Calculated properties

Formula	Symmetry	Case	Theory	Remark	Work function φ [eV]
MgIr4	-	thin (110)-oriented layer, thickness ≈ 13 Å, indexed as {210} in the underlying cubic cell, Ru substituted for the outermost Ir	optB88-vdW	-	4.63
Co2PtNi2(0 0 1) slab	C2/m	d_slab = 8.1 Å	HSE	doubtful: the run may have ended in a false, metastable or unconverged electronic or spin state	3.91
SrRhNiGa2(1 0 0) slab	I-4m2	d_slab = 6.2 Å	GGA-PBEsol	-	3.62
Y2GeSb	Cmcm	(001) surface, 6.1 Å film	r²SCAN	-	3.39